Calculated properties

Pn-3m SiC2N4(110) on Fddd Sc2S3(001); r²SCAN+rVV10; work of separation W$_{sep}$ 0.733 J/m²; smallest cross-interface atomic separation 2.05 Å; dipole potential step across the interface 1.05 eV
junction between ZnO and Mg$_{0.25}$Cd$_{0.125}$Zn$_{0.625}$O, strained to ZnO (0001); HSE06+SOC (remark: this method failed a lab check: barrier for holes); VBO (ZnO relative to Mg$_{0.25}$Cd$_{0.125}$Zn$_{0.625}$O) 0.214 eV